DFT results

Within r2SCAN+rVV10, an orthorhombic (Pca2_1) Hf0.5Zr0.5O2(001) ferroelectric capacitor with O-terminated RuO2(100) electrodes at zero bias (8 cation planes thick, ordered alloy, rutile RuO2 strained to fit the film, abrupt single-domain model, polarization counted from cubic fluorite, with 1/2 N added for each outermost cation at its top interface, polarized toward the top interface, at the interface that the polarization points toward) (remark: not checked against measurements; the film reconstructed here) is found to have an areal density of N-N bonds of 1.3 per nm², a shortest length of N-N bonds of 1.13 Å and a mean length of N-N bonds of 1.13 Å.